Calculated properties

Formula & Space group & Case & Functional & Remark & Result \\
\hline
amorphous In-Ga-Zn oxide (In:Ga:Zn = 1:2:1) & - & 99 O atoms, defect-free, quenched sample 3 & LAK on r2SCAN geometries & such values missed their lab check; a learned potential made the glass & mean size of the quadrupole coupling C_Q of ¹⁷O (over all) 3.79 MHz; mean size of the quadrupole coupling C_Q of ¹⁷O (over the 61 bonded to 3 metals) 4.57 MHz; mean size of the quadrupole coupling C_Q of ¹⁷O (over the 38 bonded to 4 metals) 2.52 MHz \\
Cl-passivated Si(001)-(2×1) & - & reaction H2(g) + Cl* → H* + HCl(g) (exchange with a surface group; the two bonds swap partners) at a surface Ge atom next to Ge, slab model with a 2.36 nm² lateral cell & ωB97M-V//r2SCAN+rVV10 & not checked against measurements & activation barrier (from the adsorbed state) 1.86 eV; transition-state energy (relative to the separated reactants) 1.82 eV; reverse barrier (from the adsorbed products) 1.55 eV \\
a free-standing (101) film of 6 cation layers cut from tetragonal (P42/nmc) Hf0.5Zr0.5O2 & - & indexed on a 3.6 × 3.6 × 5.2 Å cell, Hf and Zr in alternate planes, bare, doped with 2 Y for Hf and 1 O vacancy per 45 Å² cell, dopants in the outermost cation layer & LDA on r2SCAN+rVV10 geometries & not checked against measurements; the doped film is only metastable & solution energy (taking up bixbyite Y2O3 and giving off monoclinic HfO2) -0.821 eV per Y; change on doping in the vacuum-level step (face near the dopants minus far face) -0.16 eV \\
SiN* → N* + Si* step on silicon-terminated TaSi2(10-12) & - & - & optB88-vdW//rev-vdW-DF2 & the same calculation in rev-vdW-DF2 missed its lab check & activation barrier from the adsorbed reactant 0.98 eV \\
layered Ruddlesden-Popper perovskite Ba3Ti2O7 & - & (001)-oriented film under -2% biaxial strain, space group I4/mmm, axes of the ideal Ruddlesden-Popper cell with a ≤ b, single domain, 0 K, constant strain & DFT-LDA & the same calculation in r2SCAN+rVV10 missed its lab check & mean static permittivity 69.8; static permittivity normal to the film 33.4; static permittivity along a 88.0; static permittivity along b 88.0; static permittivity along c 33.4 \\
NH3(a) → NH2(a) + H(a) on the Rh(111) surface with a preadsorbed chlorine density of 4.0 atoms/nm² & - & slab area 1.01 × 10⁻¹⁴ cm² per cell & harmonic transition-state theory on rev-vdW-DF2 & this method missed its lab check on clean surfaces' barriers & log10 of the forward rate constant in s⁻¹ (200 °C) -1.4; log10 of the forward rate constant in s⁻¹ (300 °C) 1.1; log10 of the forward rate constant in s⁻¹ (400 °C) 2.8; log10 of the backward rate constant in s⁻¹ (300 °C, per site at unit coverages) 4.5; log10 of the reaction probability per collision from the gas (300 °C, if the layer doesn't block it) -5.6 \\
wurtzite AlN with Mg on 8.33% of the cation sites and Hf on 8.33% of the cation sites & - & (0001) film at +1% biaxial strain, one quasi-random Al40Mg4Hf4N48 cell & DFT (PBEsol) & the same calculation in r2SCAN+rVV10 missed its lab check & electromechanical coupling kt² 16.2 % \\
amorphous multicomponent oxide with In, Ga and Zn cations in a mole ratio of 2:1:2 & - & O atom (bonded to 1 Ga and 3 Zn; 3.50 Å from the defect) at interstitial H (charge -1; as H on metal; nearest metals Zn at 1.6 Å, Zn at 1.7 Å, Ga at 2.8 Å, Zn at 3.3 Å and Ga at 3.3 Å) & HSE06 on r2SCAN geometries & such values missed their lab check; a learned potential made the glass; usually not the lowest form at this charge & quadrupole coupling C_Q of ¹⁷O 4.06 MHz \\
gas-phase silylation Mo(CH2CHCH2)Cp(CO)2 + SiH4 → Mo(CH2CHCH2)(SiH3)(CO)2 + CpH & - & - & ωB97M-V//ωB97X-D3(BJ) & - & Eckart tunneling factor at the highest transition state (100 °C) 0.65; Eckart tunneling factor at the highest transition state (200 °C) 0.68; Eckart tunneling factor at the highest transition state (300 °C) 0.70; Eckart tunneling factor at the highest transition state (400 °C) 0.72 \\
substitutional Zr_Hf defect at the (010) 180° domain wall of Pca2_1 Hf0.5Zr0.5O2 & - & with the tetragonal pattern kept and the polar layers in register, cations ordered in planes that alternate along c, at +1% biaxial strain across the polar axis, charge 0, defect at (0, 0, 0) of the non-polar parent's cell, one defect per 53 Å² of wall & r2SCAN on r2SCAN+rVV10 geometries & not checked against measurements & binding energy to the wall (positive if they attract) 0.018 eV; size of its energy difference between the two domains 0.001 eV \\
dication [Ce(OH)(H2O)7]²⁺ in water & - & dodecahedral, doublet & B3LYP-D4/C-PCM with 12 explicit outer waters & - & mean bond length from Ce to hydroxide 2.375 Å; mean bond length from Ce to water 2.621 Å; number of hydrogen bonds donated to the outer waters 13; number of hydrogen bonds accepted from the outer waters 6 \\
cubic Y2O3 & - & O vacancy (VO), charge -1, spin 1/2, about C1 symmetry, nucleus: Y with 6 O at 2.24 to 2.38 Å, 3.9 Å from the atom with the most spin & PBEsol on HSE06 geometries & - & net spin on the atom (in its Voronoi cell) 0.079 electrons \\
low-density amorphous InGaZnO4 (5.53 g/cm³) & - & In atom (neighbours O at 2.10, 2.11, 2.17 and 2.24 Å; nearest metal Ga at 2.99 Å; 1.77 Å from the defect) with the most spin in its sphere at an O vacancy (charge +1; the missing O was bonded to 3 In and 1 Ga; nearest metals In at 1.8 Å, Ga at 2.0 Å, In at 2.5 Å, In at 2.6 Å and Zn at 3.2 Å) & r2SCAN meta-GGA & not checked against measurements; a learned potential made the glass; this method's Ga and In couplings were 30 to 70% too small in two measured radicals; the isotropic part lacks core polarization; this form is never the stable one in HSE06 & isotropic ¹¹⁵In hyperfine coupling 1815 MHz; principal ¹¹⁵In hyperfine value (smallest in size) 1742 MHz; principal ¹¹⁵In hyperfine value (middle in size) 1746 MHz; principal ¹¹⁵In hyperfine value (largest in size) 1957 MHz \\
clean AlN(0001)-2×2 with Al adatoms & - & reaction H2O(g) → OH* + H* (dissociative adsorption; OH goes to the Al rest atom and H to the Al adatom) at an adatom and the nearest rest atom (bare Al and bare Al), 1.00 nm² cell & transition-state theory on RPBE//r2SCAN+rVV10 & r2SCAN+rVV10 missed its lab check on barriers & log10 of the rate constant of crossing the barrier in s⁻¹ (from the adsorbed state, 1100 °C) 12.4; log10 of the rate constant of crossing the barrier in s⁻¹ (from the adsorbed state, 1350 °C) 12.6 \\
Ge & Fd-3m, no. 227 & under a sustained equitriaxial tensile stress of 2 GPa & r2SCAN meta-GGA & - & lattice constant a 5.739 Å \\
gas-phase reaction SiH4 → SiH2 + H2 & - & - & rev-vdW-DF2//PBE0-D3(BJ) & the same calculation in ωB97M-V missed its lab check on main-group barriers; the saddle lies below the separated products & activation enthalpy at 298 K (one step) 207.6 kJ/mol \\
an extra Ir atom in amorphous Al2O3 & - & charge 0, mean over cells' lowest sites & r2SCAN meta-GGA & not checked against measurements; a learned potential made the glass & solution energy (against bulk Ir) 4.38 eV; solution energy (against a free Ir atom) -2.73 eV \\
amorphous multicomponent oxide with In, Ga and Zn cations in a mole ratio of 5:1:3 & - & 40 In atoms, pristine structure from quench run 1 & r2SCAN meta-GGA & not checked against measurements; a learned potential made the glass & standard deviation over atoms of the initial-state In 1s shift 0.34 eV; lowest initial-state In 1s binding-energy shift (relative to their mean) -0.64 eV; highest initial-state In 1s binding-energy shift (relative to their mean) 0.95 eV \\
isolated Co adatom on a 1T-PtSe2 monolayer & - & without surface reaction & DFT (PBEsol) & the same calculation in r2SCAN+rVV10 missed its lab check; rests on an intact structure that is metastable against reacting with the surface & binding energy against the free atom (positive if bound) 3.07 eV \\
HfCl2Br + Cl channel of gas-phase HfCl3Br dissociation & - & - & r2SCAN-D4//ωB97X-D3(BJ) & not checked against measurements & bond dissociation energy at 0 K 5.24 eV \\
inward diffusion of F at the Si-terminated C54-TiSi2(111) surface & - & axes a < b < c, the most weakly bound atom of an adsorbed layer of 4.4 F atoms/nm² (3 per cell), with the others left on the surface, from its most stable site on the surface to that up to 2.15 Å deep & r2SCAN+rVV10 on rescaled rev-vdW-DF2 geometries & not checked against measurements; the clean surface is partly reconstructed; metastable, as a structure with another adatom moved lies lower; a lower route may have been missed; the saddle leads to a state with another adatom moved & overall barrier (without zero-point energy) 2.91 eV \\
aqueous reaction Si(OH)3-NH2 + F⁻ (Si–N cleavage, SiN_x cluster model) & - & microsolvated by 3 extra waters, 1 mol/L etchant, associative route & ωB97M-V/SMD//B3LYP-D4 & this method missed its lab check; ωB97M-V's Si-N barriers are far below those from measured etch rates & Gibbs energy barrier at 25 °C (largest rise from the reactants or any minimum reached first) 46.0 kJ/mol; log10 of the Eyring rate per bond in s⁻¹ (25 °C, 1 mol/L of etchant) 4.7; log10 of the second-order Eyring rate constant per bond in L mol⁻¹ s⁻¹ (25 °C, dilute limit) 4.7 \\
polar orthorhombic (Pca21) Hf0.5Zr0.5O2 with Ba on 6.25% of the cation sites and compensating vacancies on 3.12% of the O sites & - & stress-free, one quasi-random Hf15Zr15Ba2O62 cell & r2SCAN meta-GGA & - & mean static permittivity (at fixed strain) 24.4; static permittivity along the long axis a (at fixed strain) 22.1; static permittivity along b (at fixed strain) 24.5; static permittivity along the polar axis c (at fixed strain) 26.8 \\
clean Ru(0001) & - & reaction C6H6N* + NH3 → aniline + NH2* at a full inhibitor layer of aniline (bound by aniline → C6H6N* + ½ H2; 1.9 per nm²), 1.57 nm² periodic slab, gas held at 10 Pa & transition-state theory on r2SCAN+rVV10 & this method missed its lab check on layers' densities and losses & log10 of the rate constant of desorption of the gaseous product in s⁻¹ (250 °C) -7.7; log10 of the reaction probability per collision (250 °C) -18.6 \\